Simulation summary

formula, symmetry, method, remark, cell volume per atom [Å³ per atom]
Sn5S6Se4, C2/m, rVV10, -, 25.0
In3GaScAlP6, "C2, no. 5", HSE06, -, 23.9
TaMoGe2Si2, Amm2, PBEsol, -, 14.6
AuCu4, I4/m, EAM (force field), -, 12.7
Ti-Cu-Ag compound Ti4Cu9Ag3, "Pm-3m, no. 221", PBEsol, -, 13.4
yttrium aluminum silicide (YAlSi2), "P-3m1, no. 164", PBEsol, -, 19.2
copper vanadium fluoride (CuV2F12), "P-1, no. 2", PET-OMat-S+D3(BJ) (machine-learned potential), -, 13.1
MoSi3C4, Fmm2, MACE-MPA-0 (machine-learned potential), -, 11.3
Fe-Rh-Ga compound FeRh5Ga4, "P4/mmm, no. 123", r2SCAN+rVV10, -, 13.4
Ti8Si2C3N, "Cm, no. 8", HSE06, -, 12.3
As4Te3, C2/m, rev-vdW-DF2, -, 26.0
molybdenum tungsten oxide (MoWO6), "P1, no. 1", CHGNet 0.3.0 (machine-learned potential), doubtful, 14.5